{"compound": "C14H24N6Rb2", "space_group": "No. 2", "method": "r2SCAN+rVV10", "mean atoms-in-molecules (AIM) basin volume for Rb [Å^3]": 24.2, "mean atoms-in-molecules (AIM) basin volume for C [Å^3]": 9.5, "mean atoms-in-molecules (AIM) basin volume for N [Å^3]": 14.5, "mean atoms-in-molecules (AIM) basin volume for H [Å^3]": 5.7}
{"compound": "Cu2InVSe4", "space_group": "No. 40", "method": "r2SCAN", "mean atoms-in-molecules (AIM) basin volume for Cu [Å^3]": 14.3, "mean atoms-in-molecules (AIM) basin volume for In [Å^3]": 32.8, "mean atoms-in-molecules (AIM) basin volume for V [Å^3]": 10.3, "mean atoms-in-molecules (AIM) basin volume for Se [Å^3]": 31.7}
{"compound": "Sc4TiGa5", "space_group": "No. 123", "method": "r2SCAN", "mean atoms-in-molecules (AIM) basin volume for Sc [Å^3]": 12.2, "mean atoms-in-molecules (AIM) basin volume for Ti [Å^3]": 12.4, "mean atoms-in-molecules (AIM) basin volume for Ga [Å^3]": 23.9}
{"compound": "NaTl3Sb2Te6", "space_group": "No. 12", "method": "r2SCAN+rVV10", "mean atoms-in-molecules (AIM) basin volume for Na [Å^3]": 9.8, "mean atoms-in-molecules (AIM) basin volume for Tl [Å^3]": 28.4, "mean atoms-in-molecules (AIM) basin volume for Sb [Å^3]": 25.6, "mean atoms-in-molecules (AIM) basin volume for Te [Å^3]": 39.3}